First-principles data

Q: What does r2SCAN+U give for K2Co2F9 (P3m1)?
A: The density ρ is 3.27 g cm⁻³ and the formation energy with respect to competing phases is 95 meV/atom.

Task: estimate the r2SCAN result for Li6LuSb3 (R-3m).
Answer: density ρ 4.99 g cm⁻³, formation energy with respect to competing phases 8 meV/atom and cohesive energy 2.98 eV/atom

Task: estimate the r2SCAN result for Ti3BiN (Cmcm).
Answer: density ρ 7.61 g cm⁻³, formation energy with respect to competing phases 44 meV/atom, cohesive energy 5.15 eV/atom and density of states at the Fermi energy 0.73 per eV per atom

Task: estimate the r2SCAN result for CsCuZrSe3 (Cmcm).
Answer: density ρ 5.36 g cm⁻³ and cohesive energy 4.32 eV/atom